Computed values

| formula | space group | theory | formation enthalpy [eV atom⁻¹] | experiment |
|---|---|---|---|---|
| Ba2Mg3O5 | Pmmm | r²SCAN | -2.84 | - |
| LaYMgO4 | P212121 | r²SCAN | -3.46 | - |
| Th₃N₄ | I4̄3d, cubic | r²SCAN | -1.73 | Th3N4 (hexagonal, R-3m): formation enthalpy -1.9328 eV/atom (298 K) |
| Ca₂CuZnSn₂ | P3m1, trigonal | r²SCAN | -0.52 | - |
| TiV | Pm3̄m, cubic | r²SCAN | -0.10 | - |
| ScTeI₇ | R3̄, rhombohedral | r2SCAN+rVV10 | -0.69 | - |
| NO2 | P-1 | rev-vdW-DF2 | -0.18 | - |
| MgAlPO | Pna2₁, orthorhombic | r2SCAN+rVV10 | -1.77 | - |
| NbInSn | P4/mbm, tetragonal | r²SCAN | -0.04 | - |
| Ni3GeO5 | R-3m | r2SCAN+U | -1.51 | - |
| ScHfSi | Amm2, orthorhombic | r²SCAN | -0.57 | - |
| MoB₂O₆ | P2, monoclinic | r²SCAN | -2.30 | - |